Simulation summary

1. CsHBr2 [I4/mcm]: HSE06 second-order elastic constant C33 13.55 GPa, second-order elastic constant C44 3.91 GPa, polycrystalline Poisson's ratio ν (Hill average) 0.294, speed of sound (longitudinal, polycrystalline) 2.114 km s⁻¹, transverse elastic wave velocity in the polycrystal 1.141 km s⁻¹, θD from the mean sound velocity 114.8 K
2. Y2SeO6 [I-42m]: LDA (remark: doubtful) harmonic mean of the directional hole effective masses 1.966 m₀
3. SnSeO [P31, #144], (0001) in-plane biaxial strain of +1%: HSE06 calculated minimum direct energy gap 2.336 eV
4. Ag3MnSe4 [I-42m, #121], spins antiparallel between neighbouring (101) planes: r²SCAN (remark: doubtful: it includes the strain energy of another functional's geometry) energy relative to the FM-initialized state 89.71 meV per Mn atom
5. CdMgS2 [P-3m1, #164]: r²SCAN mean atomic volume 19.2 Å³ per atom
6. Fe3MnGe4 [R3, #146]: PET-OMat-S (machine-learned potential) frequency of the lowest Γ-point optical mode (negative values denote imaginary frequencies) 116.0 cm^-1
7. Mg2Sc6O [Fm-3m], -4.5% biaxial strain in the (110) plane: HSE06 near-Fermi-level density of states (DOS, window half-width ≈ 0.2 eV) 0.680 states/eV per atom, strain-induced change in total energy 43.31 meV per atom, mean biaxial stress (tension positive) -7.863 GPa
8. InPt2Cr [P4/mmm, #123], (001) in-plane biaxial strain of +1.2%: PBEsol total magnetic moment per atom 0.00 μ_B/atom
9. MnCa2Cl6 [R-3, #148]: BEEF-vdW frequency of the lowest Γ-point optical mode (negative values denote imaginary frequencies) 54.19 cm^-1
10. NbAlLu2O7 [Cm, #8], (001) in-plane biaxial strain of +1.6%: LAK calculated minimum direct energy gap 4.327 eV
11. RhPrSi [P4/nmm, #129], in the unit cell of PrCoSi: r²SCAN total magnetic moment per atom 0.80 μ_B/atom
12. Pd5MnIn4 [P4/mmm, #123], in the unit cell of Mg4MnPd5: r²SCAN (remark: doubtful: two programs disagree under PBEsol) near-Fermi-level density of states (DOS, window half-width ≈ 0.2 eV) 0.347 states/eV per atom, maximum local spin moment 4.100 Bohr magnetons
13. CuPd2Cr [Fmmm, #69]: MACE-MPA-0 (machine-learned potential) incompressibility 140 GPa
14. Cu4AgBa2Sb3 [P-4m2, #115]: HSE06 (remark: doubtful) near-Fermi-level density of states (DOS, window half-width ≈ 0.2 eV) 0.201 states/eV per atom
15. VZrHfTe6 [R3, #146]: HSE06+D3(BJ) total magnetic moment per atom 0.17 μ_B/atom
16. Zn2AlSbO6 [R3, #146]: MACE-MPA-0 (machine-learned potential) ΔHf -1.95 eV per atom